## NiYP₂ (114) surface (I4̄m2), non-spin-polarized
DFT (r2SCAN) results
specific surface energy: 1.42 J/m2

## zinc blende GaAs, Hᵢ
r2SCAN+rVV10 results
binding energy of a single interstitial H atom: -1.77 eV
effective volume of one added hydrogen atom: 14.0 Å³
net spin moment change of the simulation cell after inserting one hydrogen atom: 0.98 μB

## monoclinic β-MoO₃ (102̄) surface
DFT (r2SCAN) results
specific surface energy: 0.31 J/m2

## Ru₂PaGe₂ (I4/mmm)
DFT (r2SCAN) results
elastic shear modulus: 74 GPa
Young's modulus: 193 GPa